Calculated properties

Formula & System & Method & Remark & Result \\
\hline
encounter complex for gas-phase conversion of ScBr$_{3}$ and In(CH$_{3}$)$_{3}$ into Sc(CH$_{3}$)Br$_{2}$ and In(CH$_{3}$)$_{2}$Br by ligand exchange & multiplicity: singlet & PW6B95-D3(BJ)//ωB97X-D3(BJ) & not checked against measurements & relative enthalpy at 298 K (vs. separated reactants) -88.2 kJ/mol \\
gaseous TaH3 & name: tantalum trihydride & binary-encounter-Bethe (BEB) theory on G0W0 levels//ωB97X-D3(BJ) & not checked against measurements & electron-impact TICS at 50 eV 7.65 Å²; electron-impact TICS at 70 eV 7.60 Å²; electron-impact TICS at 100 eV 7.06 Å²; electron-impact TICS at 200 eV 5.29 Å²; electron-impact TICS at 500 eV 2.99 Å²; electron-impact TICS at 1000 eV 1.79 Å² \\
the aqueous cleavage of the Si-As bond of SiF3-AsH2 (a cluster model of arsenic-doped silicon) by HF2⁻ & 3 further explicit waters, etchant at 1 mol/L, associative path & ωB97M-V/C-PCM//B3LYP-D4 & this method missed its lab check & ΔG of the first intermediate (adduct) vs. separated reactants at 25 °C -10.5 kJ/mol; Gibbs energy change from the separated reactants to transition state 2 (formation of the Si–F bond accompanied by hydrogen transfer) at 25 °C 7.0 kJ/mol; free energy of intermediate 2 (an adduct) with respect to the isolated reactants at 25 °C -3.3 kJ/mol; free energy of TS3 with respect to the isolated reactants at 25 °C for Si–As bond cleavage with 2 hydrogen transfers 5.5 kJ/mol; Gibbs free energy of the product complex relative to the separated reactants at 25 °C -121.2 kJ/mol \\
edge-site Si–H bond scission of SiH–H by HF$_{2}$⁻ in aqueous solution, modelled with a ten-atom silicon cage capped by H as on a (100) face & extra explicit waters: 3, etchant: 1 M, mechanism: associative & ωB97M-V/SMD//B3LYP-D4 & this method missed its lab check & overall free-energy barrier ΔG‡ (25 °C, largest climb from the reactants or any earlier minimum) 82.5 kJ/mol; decadic logarithm of the Eyring–Polanyi rate per bond in s⁻¹ at 25 °C with etchant at 1 mol dm⁻³ -1.7; common logarithm of the per-bond second-order rate constant k$_{2}$ in L mol⁻¹ s⁻¹ (Eyring theory, 25 °C, infinite dilution) -1.7 \\